DFT results

## clean Ni(111), ordered monolayer of the carboxylic acid C9H18O2 (R-COOH → RCOO* + ½ H2, R = octyl), 5.5 × 10¹⁴ molecules/cm², 2 per cell
BEEF-vdW on rev-vdW-DF2 geometries results
remark: not checked against measurements
monolayer formation energy per molecule from the uncoated substrate and the vapor (negative values favorable): -0.92 eV
WF of the uncoated surface: 5.28 eV

## Al(CH3)2 adsorbed on Al/Sc-terminated Al3Sc(111) precovered with 2.5 (MeCp) per nm², in-plane cell area 2.03 nm²
optB88-vdW//rev-vdW-DF2 results
remark: the same calculation in rev-vdW-DF2 missed its lab check on clean surfaces; the surface itself rearranges; may include a further rebuilding of the surface
formation energy relative to Al(s), CH4(g) and H2(g): 0.58 eV

## Co segregant at the N-terminated Ir(111)/WC-type TaN(0001) coincidence interface, 1.02 nm² of interface per solute atom, surface cell ratio 16:13, relative rotation 13.9°, residual TaN strain 2.7% / 2.7%
DFT (PBEsol) results
remark: the same calculation in r2SCAN missed its lab check; an idealized interface, with no sites tried inside the TaN; the fracture surfaces are metastable
solute-induced change in the work of separation per solute atom in the Rice-Wang model, solute on the TaN side after fracture (negative = embrittling): 0.66 eV

## clean Pt(111), surface Pt atom (bonded to 9 Pt, and to Co of the adsorbate; level with the adsorbate-free surface's top heavy atom) beside the adsorbed product of the step CCTBA → CO* + C11H10Co2O5* (CCTBA dissociates at its Co-C bond), adsorbate coverage of 0.94 per nm²
r2SCAN on r2SCAN+rVV10 geometries results
remark: the program warned about the relaxation's electronic state; the product may have lower forms
Q_Bader of Pt (ground state): -0.12 e
net Bader charge of the core-ionized platinum atom, core-hole charge included: -0.06 e

## single palladium adatom at the B-type step edge, with its triangular microfacet, on zinc (0001)
transition-state theory on PBEsol with r2SCAN+rVV10's prefactor results
remark: the same calculation in r2SCAN+rVV10 missed its lab check on barriers; the adatom is metastable, as it's lower once it enters or rearranges the surface; the prefactor is assumed, and may be tenfold off
terrace site-to-site jump frequency per path at 25 °C: 3.9e+08 s⁻¹
terrace site-to-site jump frequency per path at 100 °C: 2.1e+09 s⁻¹
terrace site-to-site jump frequency per path at 250 °C: 1.4e+10 s⁻¹
terrace site-to-site jump frequency per path at 400 °C: 4.2e+10 s⁻¹

## amorphous GeSe2 network, one HF molecule, lowest-energy solute site in one amorphous cell, centred 2.66 Å from the nearest atom of the solute-free host, minimum solute–host separation r(H–Se) = 2.13 Å
r2SCAN on r2SCAN+rVV10 geometries results
remark: not checked against measurements; a learned potential made the glass
dissolution energy (referenced to the free gas, negative if favorable): -0.31 eV

## reaction Rh(EtCp)(chd)* → Rh(chd)* + (EtCp)* on Rh(211) precovered with 11.2 H per nm², 1.78 nm² cell, chd: 1,3-cyclohexadiene
RPBE//rev-vdW-DF2 results
remark: the saddle has no imaginary mode on a rigid slab; an earlier saddle may be higher; it binds differently on the clean surface; the clean surface's value is doubtful
transition-state destabilisation relative to the clean surface, both energies referenced to the gas (positive = less stable): 1.06 eV

## SiO2 on Si(110), O atom (bonded to 2 Si at 1.61 to 1.63 Å with an angle of 150°; 2.5 Å from the defect's centre; 0.2 Å into the amorphous SiO2 from the interface) at interstitial H (charge +1; 1.3 Å into the Si from the interface) in a stack
r2SCAN ΔSCF on HSE06 geometries results
remark: atoms' shifts narrowly missed their lab check; one small model of the interface
O 1s CLS vs. the same atom with the defect absent: 0.98 eV

## monoclinic HfO2, complex formed by barium replacing hafnium and nitrogen replacing oxygen, charge +2, spin 1/2, on the O site with 3 Hf at a mean 2.08 Å, about C1 symmetry, nucleus: Hf with 7 O at 2.06 to 2.23 Å and 1 N at 2.67 Å, 2.67 Å from the atom with the most spin
PBEsol on HSE06 geometries results
spin-up minus spin-down electron count in the atom's Voronoi cell: 0.020 electrons

## a parallel bilayer of H-WTe2 on HfS2 sliding from AbC AbA to AbC BcB stacking, sites lettered from the bottom, anions in capitals, strained to a common lattice
optB86b-vdW results
remark: not checked against measurements; rough, as the gap is nearly or fully closed; sensitive to the choice of valence shells
interlayer binding energy (in AbC AbA stacking): 24.08 meV/Å²
sliding barrier (out of AbC AbA stacking): 21.15 meV per unit cell
sliding barrier per area (out of AbC AbA stacking): 1.919 meV/Å²
sliding barrier (out of AbC BcB stacking): 10.88 meV per unit cell
peak interlayer shear stress (out of AbC AbA stacking): 439 MPa

## ethanoic acid adsorbed on the clean (100) face of NiO, molecular adsorption, coverage 0.73 nm⁻²
r2SCAN+rVV10 results
remark: no Hubbard U; at best metastable, as a reacted form is lower in r2SCAN+rVV10
net atoms-in-molecules (Bader) charge on the adsorbate: -0.04 e
adsorption-induced vacuum level shift: -0.28 eV
unsigned net spin moment of the adsorbate by Hirshfeld population analysis: 0.03 μ_B

## amorphous 1:2:1 indium-gallium-zinc oxide, O atom (bonded to 3 Ga; to 3 Ga and 1 Zn without the defect; 3.62 Å from the defect) at an O vacancy holding one H (charge -1; as H on metal; the missing O was bonded to 2 Ga and 1 Zn; nearest metals Ga at 1.4 Å, Ga at 2.1 Å, Zn at 2.6 Å, Ga at 2.9 Å and Ga at 3.1 Å)
DFT (r2SCAN) results
remark: not checked against measurements; a learned potential made the glass; it may ionize in a larger cell; metals trap two of the electrons, and in HSE06 such forms are almost never as stable as charge +1; without the cell's charged background, about 0.2 eV higher per unit of positive charge; with the core hole its sign may differ
initial-state O 1s core-level binding energy shift relative to the O average in the defect-free film: -0.19 eV
initial-state ΔBE(O 1s) vs. the same atom without the defect: -0.15 eV